r2SCAN on r2SCAN+rVV10 geometries predicts that a surface Mo atom (bonded to H and 10 Mo, and to C of the adsorbate; 0.1 Å above the adsorbate-free surface's top heavy atom; one of 2 alike) beside reacted C2H4 (split into C2H2 (on Mo) and 2 × H (on Mo)) on clean (110) surface of molybdenum (coverage = 0.89/nm2) (remark: other products may be lower) has a Bader charge of Mo (ground state) of 0.38 e and a Bader charge of Mo (with the core hole, counting its charge) of -0.07 e.